Q: What does r²SCAN ΔSCF on r²SCAN+rVV10 geometries give for a surface Ir atom (bonded to H and 9 Ir, and to Si of the adsorbate; 1.1 Å below the adsorbate-free surface's top heavy atom) beside reacted SiH2 (split into SiH (on Ir and O) and H (on Ir)) on Ir(111), with a quarter layer of O in fcc hollows (2×2) (coverage 0.98 per nm²) (remark: its lab check passed, but had no case like this; other products may be lower)?
A: The binding energy of the Ir 4f7/2 photoemission line (zero at the Fermi level, calibrated using one measured line) is 60.62 eV, the Ir 4f7/2 core-level shift with respect to the substrate line is -0.19 eV, the initial-state component of the Ir 4f7/2 binding energy shift with respect to the substrate line is -0.47 eV and the core-hole screening contribution to the Ir 4f7/2 BE shift relative to the substrate signal is 0.28 eV.